## Pt2PdAl [Fmmm]
optB88-vdW results
density of states within about 0.4 eV of the Fermi level: 0.579 states/eV per atom